## Pd2Co3In3 (#189)
PBEsol results
wavenumber of the lowest-lying optical phonon at the Brillouin zone centre (negative if imaginary): -28.74 cm-1

## HfTiN (#129)
PET-MAD-S 1.6 (machine-learned potential) results
wavenumber of the lowest-lying optical phonon at the Brillouin zone centre (negative if imaginary): 116.1 cm-1

## PdNi2Ga (#123)
HSE03 results
remark: doubtful: it relaxed to a cell whose proportions differ from the given one's by over 8%
wavenumber of the lowest-lying optical phonon at the Brillouin zone centre (negative if imaginary): 112.3 cm-1

## vacancy-ordered double perovskite cesium hexachlorohafnate
r2SCAN results
wavenumber of the lowest-lying optical phonon at the Brillouin zone centre (negative if imaginary): 50.34 cm-1
κ_l,avg (300 K): 0.427 W/m-K
κ_l,avg (300 K, no isotope scattering): 0.429 W/m-K

## TeAt (#2)
BEEF-vdW results
remark: doubtful: it relaxed to a cell whose proportions differ from the given one's by over 8%
wavenumber of the lowest-lying optical phonon at the Brillouin zone centre (negative if imaginary): 32.44 cm-1

## Y2NiZn (#38)
HISS results
wavenumber of the lowest-lying optical phonon at the Brillouin zone centre (negative if imaginary): 74.91 cm-1

## CsRb2ReO4 (#82), +1.6% (001) biaxial strain
r2SCAN results
wavenumber of the lowest-lying optical phonon at the Brillouin zone centre (negative if imaginary): 57.36 cm-1
average electronic part of the relative permittivity: 3.041
polarization-averaged long-wavelength refractive index: 1.744
optical birefringence (extraordinary minus ordinary): -0.054

## LaV2CoIr (Cmcm), on the lattice of LaTi2CoIr
r2SCAN results
wavenumber of the lowest-lying optical phonon at the Brillouin zone centre (negative if imaginary): 96.29 cm-1

## Nb5W3 (#123)
PBEsol results
wavenumber of the lowest-lying optical phonon at the Brillouin zone centre (negative if imaginary): 48.28 cm-1
ρ_ph(300 K) in the ab plane: 6.933 micro-ohm cm
phonon resistivity ρ_ph parallel to c at T = 300 K: 10.61 micro-ohm cm
λ_ep: 0.462
electron mean free path at 300 K: 9.427 nm

## zinc tungsten oxide (ZnWO4) (#88)
HSE06 results
wavenumber of the lowest-lying optical phonon at the Brillouin zone centre (negative if imaginary): -71.02 cm-1

## Y2Cu2Sn (#65)
HSE06 results
wavenumber of the lowest-lying optical phonon at the Brillouin zone centre (negative if imaginary): 81.69 cm-1

## TiPt3S8 (#164)
rVV10 results
wavenumber of the lowest-lying optical phonon at the Brillouin zone centre (negative if imaginary): 23.57 cm-1

## La2Mn2O3Te2 (#139), -2.4% (100) biaxial strain
HSE06 results
wavenumber of the lowest-lying optical phonon at the Brillouin zone centre (negative if imaginary): 65.70 cm-1

## AuCuIn2Te4 (#82)
PET-OMAD-S (machine-learned potential) results
wavenumber of the lowest-lying optical phonon at the Brillouin zone centre (negative if imaginary): 30.95 cm-1

## InGaAl2N4 (R-3m), -3% uniaxial strain along [0001]
r2SCAN results
wavenumber of the lowest-lying optical phonon at the Brillouin zone centre (negative if imaginary): 124.4 cm-1
κ_l,avg (300 K): 13.27 W/m-K
κ_lat ⊥ c at 300 K: 14.12 W/m-K
κ_L,c(300 K): 11.58 W/m-K
κ_l,avg (300 K, no isotope scattering): 13.32 W/m-K

## Cu2AlBSe4 (I-4)
r2SCAN results
wavenumber of the lowest-lying optical phonon at the Brillouin zone centre (negative if imaginary): 69.25 cm-1